{"compound": "BaF₂(111) on a ScCl₃(0001) substrate", "method": "r²SCAN+rVV10", "separation work [J/m^2]": 0.185, "closest atomic contact across the interface [Å]": 2.99, "interfacial dipole shift [eV]": 0.259}
{"compound": "Ar(100)/MnS(100)", "method": "r²SCAN+rVV10 with HSE06 band edges", "valence band offset ΔEv (positive if lower in MnS) [eV]": -5.90, "conduction band offset ΔEc (positive if lower in MnS) [eV]": 1.69}
{"compound": "Ir(111) on a HgCdO₂(100) substrate", "method": "r²SCAN+rVV10 with HSE06 band edges", "remark": "this method failed a lab check: a barrier's change between two metals on one substrate", "barrier height ΦBn [eV]": 0.229, "barrier height ΦBp [eV]": 1.62}
{"compound": "Hf₂OsZn", "space_group": "Fm-3m, cubic", "method": "r2SCAN", "modulus of elasticity in shear [GPa]": 69, "tensile modulus [GPa]": 183}
{"compound": "Fe(110) on a FeCo(110) substrate", "method": "r²SCAN+rVV10", "separation work [J/m^2]": 6.00, "closest atomic contact across the interface [Å]": 2.45, "work function difference (Fe minus FeCo) [eV]": 0.0506}
{"compound": "Fm-3m TaN(100) on Pnma CaSc2O4(001)", "method": "r²SCAN+rVV10 with HSE06 band edges", "remark": "this method failed a lab check: a barrier's change between two metals on one substrate", "barrier height ΦBn [eV]": 0.817, "barrier height ΦBp [eV]": 4.38}
{"compound": "P42/mnm MgF2(100) on I4/mmm Ba2ZnN2(001), fit 3", "method": "r²SCAN+rVV10", "separation work [J/m^2]": 0.323, "closest atomic contact across the interface [Å]": 2.92, "interfacial dipole shift [eV]": 1.16}
{"compound": "Xe(110)/CuInS₂(110)", "method": "r²SCAN+rVV10 with HSE06 band edges", "valence band offset ΔEv (positive if lower in CuInS₂) [eV]": -2.65, "conduction band offset ΔEc (positive if lower in CuInS₂) [eV]": 3.13}
{"compound": "hexagonal Co(10-10) on a ScGe₂(010) substrate", "method": "r²SCAN+rVV10", "separation work [J/m^2]": 3.72, "closest atomic contact across the interface [Å]": 2.29, "work function difference (Co minus ScGe₂) [eV]": -0.305}
{"compound": "cubic NbN(100) on a Cu(111) substrate", "method": "r²SCAN+rVV10", "separation work [J/m^2]": 1.96, "closest atomic contact across the interface [Å]": 2.58, "work function difference (NbN minus Cu) [eV]": -1.71}
{"compound": "CaS(100) on a monoclinic HfO₂(111) substrate", "method": "r²SCAN+rVV10", "separation work [J/m^2]": 0.830, "closest atomic contact across the interface [Å]": 2.23, "interfacial dipole shift [eV]": -0.635}
{"compound": "CeO₂(110) on a CuGaSe₂(110) substrate", "method": "r²SCAN+rVV10", "separation work [J/m^2]": 1.33, "closest atomic contact across the interface [Å]": 1.85, "interfacial dipole shift [eV]": -1.69}